DFT results

According to optB88-vdW//rev-vdW-DF2, CH₃CH* → CH₃* + CH* on Cu(111) (remark: not checked against measurements) has a reaction energy with each species adsorbed separately of 0.83 eV.
At the r²SCAN+rVV10//rev-vdW-DF2 level, the reaction SiOCH(CH2N(CH3)2)(CH3)* → dmap* + Si* on Ni-terminated δ-Ni2Si(100) (axes b < a < c) (dmap: 1-dimethylamino-2-propoxide) (remark: not checked against measurements; the surface itself rearranges) shows a reaction energy with each species adsorbed separately of 0.38 eV.
According to RPBE//rev-vdW-DF2, Al(CH₃CH(CH₂)CH₃)(Cp)_ads → Al(Cp)_ads + CH₃CH(CH₂)CH₃_ads on IrAl(110) (Al/Ir termination, Cp = cyclopentadienyl) (remark: this method puts whole depositions too far uphill) has a reaction energy with each species adsorbed separately of -0.09 eV.
According to rev-vdW-DF2, decomposition of surface-bound Ta(CH₂) to Ta* and CH₂* on Si-terminated TaSi₂ (101̄2) (remark: this method puts whole depositions too far uphill; the surface itself rearranges) has a reaction energy with each species adsorbed separately of 0.31 eV.
According to r²SCAN+rVV10, the reaction O-H* + HfCl4 → O-HfCl3* + HCl at a full inhibitor layer of (dimethylamino)trimethylsilane (bound by SiMe3(NMe2) + H* → SiC3H9* + C2H7N; 2.5 per nm²) on amorphous Si₂N₂O slab bearing NH₂ (1.7 nm⁻²), OH (3.4 nm⁻²) and NH (3.4 nm⁻²) (1.18 nm² supercell) (remark: not checked against measurements; its edge-sharing tetrahedra may be unusually reactive; one patch of a glass that a learned potential made; the slab has a lower form) has a reaction energy from the separated reactants to the separated products of 1.03 eV.
According to r²SCAN+rVV10, the reaction AsH2* + H* → AsH* + H2(g) (elimination from an adsorbed fragment; the group's H leaves with the other site's H) at neighbouring atoms of two dimers in one row (Si-AsH2 and Si-H) on otherwise H-passivated Si(001)-2×1 surface (2.36 nm² surface cell) (remark: not checked against measurements; the path's product lies well above the lowest) has a reaction energy with products still adsorbed of 2.02 eV.
According to ωB97M-V//r²SCAN+rVV10, the reaction Hf(NEtMe)4 → HfC12H32N4(H)* (in which the surface's O-H bond parts, with what it took from the surface in brackets; Hf(NEtMe)4 = tetrakis(ethylmethylamido)hafnium) at a full inhibitor layer of bis(dimethylamino)dimethylsilane (bound by SiMe2(NMe2)2 + H* → SiC4H12N* + C2H7N; 1.7 per nm²) on amorphous HfO2 with 6.7 OH per nm² (1.19 nm² cell) (remark: not checked against measurements; a product has no bond to the surface, and might desorb; one patch of a glass that a learned potential made) has an energy of the adsorbed products relative to the separated reactants of -0.98 eV.
According to r²SCAN+rVV10//rev-vdW-DF2, the reaction SiHCl3* → SiCl3* + H* on Si-terminated IrSi(011) (axes b < a < c) (remark: not checked against measurements) has a reaction energy with each species adsorbed separately of -1.67 eV.
At the optB88-vdW//rev-vdW-DF2 level, cleavage of hydrogen from surface-bound COH, with CO and H both staying adsorbed, on θ-CuAl₂(001) terminated by aluminum (remark: not checked against measurements) shows a reaction energy with each species adsorbed separately of -0.30 eV.
According to optB88-vdW//rev-vdW-DF2, the reaction CH3CH2C* → CH3CHC* + H* on Sc/Si-terminated ScSi(010) (axes c < a < b) (remark: not checked against measurements; the program warned about an electronic state) has a reaction energy with each species adsorbed separately of -0.10 eV.
According to RPBE//rev-vdW-DF2, the reaction Al(N(CH3)2)(C2H5)* → Al(C2H5)* + N(CH3)2* on Al-terminated Al3Ta(110) (remark: this method puts whole depositions too far uphill) has a reaction energy with each species adsorbed separately of 0.38 eV.
At the optB88-vdW//rev-vdW-DF2 level, MoOBr₂(a) → MoBr₂(a) + O(a) on the Mo(321) facet (remark: this method puts whole depositions too far uphill; a pose with a barely broken bond is lower) shows a reaction energy with each species adsorbed separately of -0.57 eV.
According to r²SCAN+rVV10, the reaction Ru(tmm)(CO)3 → Ru(tmm)(CO)2* + CO (Ru(tmm)(CO)3 = tricarbonyl(trimethylenemethane)ruthenium) at a full inhibitor layer of HCOOH (bound by HCOOH + OH* → CHO2* + H2O; 4.1 per nm²) on amorphous SiO₂ with 4.1 OH/nm² (1.45 nm² supercell) (remark: not checked against measurements; one patch of a glass that a learned potential made; the slab has a lower form) has an energy of the adsorbed products relative to the separated reactants of 1.18 eV.
At the optB88-vdW//rev-vdW-DF2 level, the reaction Ti(N(CH3)2)2(NH2)* → Ti(N(CH3)2)2(NH)* + H* on N/Ti-terminated TiN(100) (remark: this method puts whole depositions too far uphill) shows a reaction energy with each species adsorbed separately of 0.17 eV.
According to rev-vdW-DF2//r²SCAN+rVV10, the reaction MoCl5 → MoCl4* + Cl* at a full inhibitor layer of (dimethylamino)trimethylsilane (bound by SiMe3(NMe2) + H* → SiC3H9* + C2H7N; 3.4 per nm²), less one molecule per cell, on amorphous TiO₂ with 4.1 OH/nm² (1.46 nm² supercell) (remark: not checked against measurements; a product has no bond to the surface, and might desorb; one patch of a glass that a learned potential made) has an energy of the adsorbed products relative to the separated reactants of -1.05 eV.
At the rev-vdW-DF2 level, Rh(CH₂CHCH₂)(a) → Rh(CH₂CHCH)(a) + H(a) on the Rh(111) facet (remark: this method puts whole depositions too far uphill) shows a reaction energy with each species adsorbed separately of -0.21 eV.